First-principles data

At the transition-state theory on ωB97M-V//r2SCAN+rVV10 level, the reaction O-H* + Ru(PhEt)(Et-chd) → O-Ru(PhEt)(Et-chd·H)* (Ru(PhEt)(Et-chd) = (1-ethyl-1,4-cyclohexadiene)(ethylbenzene)ruthenium) at a full inhibitor layer of (dimethylamino)trimethylsilane (bound by SiMe3(NMe2) + H* → SiC3H9* + C2H7N; 2.8 per nm²) on a-SiO2 slab with 4.1 surface OH per nm² (cell footprint 1.45 nm², gas pressure set to 10 Pa) (remark: not checked against measurements; a higher saddle may lie on the way; a spectator ligand has slipped on or left its metal; an unconfirmed saddle; crowded by its periodic images; one patch of a glass that a learned potential made; the slab has a lower form; with estimated vibrations) shows an activation energy of the reaction from the adsorbed state, from the local Arrhenius slope at 250 °C of 3.70 eV, a log k (base 10, k in s⁻¹) for the surface reaction from the adsorbed state at 250 °C of -22.7 and a log10 of the forward rate per site in s⁻¹ at 250 °C, ignoring the reverse reaction of -31.5. At the RPBE//r2SCAN+rVV10 level, the reaction O(surface) + 2 HBr(g) → 2 Br(surface) + H2O(g) on initially bare m-ZrO2(-111) at an oxygen replacement density of 3.0 nm⁻², with 2 Br taking the place of each O (1.33 nm² supercell) (remark: not checked against measurements) shows a cumulative average reaction energy up to this coverage, starting from zero of -0.76 eV and an interval-averaged reaction energy (coverage from 1.5/nm² to the current coverage) of -0.28 eV. According to HSE06 ΔSCF on r2SCAN geometries, the metal atom (of those within 4 Å) whose 1s level changes most at an O vacancy (charge +2) in InGaZnO4 with an amorphous structure (remark: not checked against measurements; a learned potential made the glass; some sites include a lasting rearrangement of the glass) has a 1σ spread of the Ga 2p core-level binding-energy shift over 11 sites where that atom is Ga of 0.43 eV, a 1σ spread of the In 3d core-level binding-energy shift over 21 sites where that atom is In of 0.25 eV and a 1σ spread of the Zn 2p core-level binding-energy shift over 32 sites where that atom is Zn of 0.47 eV. According to rev-vdW-DF2, the reaction Ru(C2H5)Cp(CO)2* → Ru(C2H4)Cp(CO)2* + H* on Ru(0001) precovered with 5.0 C2H5 per nm² (1.59 nm² cell) (remark: the layer rearranges into a higher form than its reference, and a lower one may exist; the search may have missed a lower arrangement of the layer) has a carbon-hydrogen distance in the activated complex (bond being broken) of 1.51 Å, a ν_imag of the transition state (magnitude, slab frozen) of 780 cm⁻¹, a net Bader charge of the adsorbate at the transition state of -1.17 e and a ΔE_ZPE‡ for the forward reaction of -0.20 eV. At the CCSD(T) with measured sublimation enthalpies level, the reaction Ir(CH2CHCHCH2)Cp(g) → Ir(s) + 9/2 C2H2(g) + H2(g) shows a ΔrH(298 K) of 8.12 eV. At the rev-vdW-DF2 level, CH2CHC adsorbed on Ru/Si-terminated CsCl-type RuSi(110) shows a minimum adsorbate–surface C–Si distance of 1.83 Å, a minimum adsorbate–surface C–Ru distance of 2.06 Å, a r_max(C–C), adsorbate-internal bonds of 1.43 Å and a longest carbon-hydrogen bond length in the adsorbate of 1.10 Å. At the B2GP-PLYP-D3(BJ)//ωB97X-D3(BJ) level, the gas-phase dissociation Sb(NMe2) → Sb + NMe2 (remark: not checked against measurements; a ground state's spin is unsure) shows a D_0 of 1.90 eV. According to HSE06, a W substitutional on Si (W_Si) in 3C-SiC (minimum-energy configuration at every charge state) (remark: not checked against measurements) has a relaxation volume for q = +2, EF at the VBM of 5.5 Å³, a relaxation volume in charge state +2 with the Fermi level at the conduction band minimum of 4.7 Å³, a biaxial strain coefficient of the formation energy ((001) plane, tensile strain positive) in charge state +2, Fermi energy at the valence-band maximum of -106 meV/% and a dE^f/dε under [110] uniaxial tension, charge state +2, EF = EV of -56 meV/%.